Calculated properties

- amorphous SiO2 with 4.1 F per nm², surface Si atom (bonded to 2 F and 2 O; 1.5 Å below the surface's top heavy atom): r²SCAN+rVV10 (remark: one small patch, and a learned potential made the glass; the surface is metastable, as it has a lower form) shortest Si–F bond length 1.56 Å, Si-F bond length (max) 1.58 Å, shortest Si–O bond length 1.60 Å, Si-O bond length (max) 1.61 Å